Crystal & Symmetry & System & Functional & Remark & Result & lab value \\
\hline
tetragonal Zr2Si & I4/mcm & substitutional tin impurity at the silicon site (Sn_Si), substitution level 1/8 & MACE-MPA-0 (machine-learned potential) & - & ΔE_sub 1.37 eV & - \\
CaNi4Si6 & I-42m & Zn substituting for Si (8-fold site), 1 in 18 & r²SCAN+SOC & - & electronic density of states near the Fermi level (within about 0.4 eV) 0.336 states/eV per atom & - \\
monoclinic Nb2TiZnO8 & P2 & neutral niobium vacancy (V_Nb) (4-fold site), 24-atom supercell, referenced to the pure elements & PBEsol & - & defect formation enthalpy ΔH_f 16.53 eV & - \\
tetragonal In4Pt (101) surface & P4/nbm & 8.5 Å thick film & WC & - & work function φ 4.22 eV & - \\
hexagonal Rh5Cr (10-10) surface & P-62m & 16.0 Å thick film & r2SCAN & - & calculated VBM–CBM gap 0.00 eV & - \\
fluorite-type Al2Pt & Fm-3m & substitutional mercury impurity at the aluminum site (Hg_Al), substitution level 1/16 & PBEsol & - & electronic density of states near the Fermi level (within about 0.4 eV) 0.385 states/eV per atom & - \\
trigonal Pt4HfSe10 & P-3m1 & neutral selenium vacancy (V_Se) (site 3 of 5), 45 atoms per supercell & HSE06+D3(BJ) & - & electronic density of states near the Fermi level (within about 0.4 eV) 0.162 states/eV per atom & - \\
orthorhombic W3VO8 & Immm & - & r²SCAN-L & doubtful: it includes the strain energy of another functional's geometry & excess enthalpy over a mechanical mixture of P42/mnm VO2 and P42/mnm WO2 -46.12 meV per atom & - \\
rhombohedral SrAsH & R3m & neutral oxygen interstitial (O_i), 48 atoms per supercell & r2SCAN & - & maximum host-atom displacement 1.667 Å & - \\
AlRhFeHf & - & thin (110)-oriented layer, approx. thickness 9 Å, Tl instead of the outermost Al & r2SCAN & - & magnetic moment per atom 0.22 μ_B/atom & - \\
tetragonal MnV2Ti2 (110) surface & I4/mmm & 8.5 Å thick film & MACE-MPA-0 (machine-learned potential) & - & E_surf 2.06 J/m2 & - \\
B2 CdYb & - & substitutional tin impurity at the cadmium site (Sn_Cd), substitution level 1/16 & r2SCAN & - & unit cell dimension a 3.745 Å; average bond length at the dopant site (8 nearest neighbors) 3.234 Å; relative change in volume per atom 0.144 % & - \\
trigonal Cd6S2Se3Te & P31m & - & r2SCAN & - & electron effective mass m* 0.11 m₀ & - \\
hafnon (HfSiO4) & - & substitutional gold impurity at the hafnium site (Au_Hf), substitution level 1/8 & HSE06 & - & calculated largest eigenvalue gap in the neighborhood of the Fermi level 4.276 eV; calculated electronic gap between occupied and empty levels 0.882 eV; total spin moment per cell 1 μ_B; maximum local spin moment 0.366 μ_B & undoped HfSiO4 (amorphous): band gap 6.0 eV \\
ZrTiN2 & P4mm & S substituting for N (site 3 of 6), 1 in 24 & r2SCAN & - & electronic density of states near the Fermi level (within about 0.4 eV) 0.407 states/eV per atom & - \\
AlB2-type MgB2 & P6/mmm & substitutional cobalt impurity at the magnesium site (Co_Mg), substitution level 1/8 & r²SCAN+rVV10 & doubtful: it includes the strain energy of another functional's geometry & ΔE_sub 0.72 eV & - \\
cubic AlRhRuSi (110) surface & F-43m & 6.2 Å thick film & HSE12s & - & electronic density of states near the Fermi level (within about 0.2 eV) 0.376 states/eV per atom & - \\
monoclinic Nb2AlZrC3 & Cm & - & rVV10 & doubtful: it includes the strain energy of another functional's geometry & excess enthalpy over a mechanical mixture of C2/m Zr2Nb2C3 and C2/m Al2Nb2C3 45.38 meV per atom & - \\
AuCu14Zn & Amm2 & - & BEEF-vdW & - & electronic density of states near the Fermi level (within about 0.4 eV) 0.286 states/eV per atom & - \\
hexagonal In3ZrHf3 (0001) surface & P6_3/m & 5.0 Å thick film & r2SCAN & - & work function φ 4.05 eV & - \\
tetragonal Sc3Mg5 & I4/mmm & - & PBEsol & - & electronic density of states near the Fermi level (within about 0.4 eV) 0.876 states/eV per atom & - \\
rhombohedral Ti2MgO4 & R3m & substitutional selenium impurity at the oxygen site (Se_O) (site 4 of 4), substitution level 1/16 & r2SCAN & - & electronic density of states near the Fermi level (within about 0.4 eV) 0.441 states/eV per atom & - \\
cubic InZnLaCa & F-43m & - & r2SCAN & - & formation energy -0.48 eV/atom & - \\
Ni3Nb & - & thin (001)-oriented layer, approx. thickness 14 Å, Ta instead of the outermost Nb & PBEsol & - & electronic density of states near the Fermi level (within about 0.2 eV) 0.629 states/eV per atom & - \\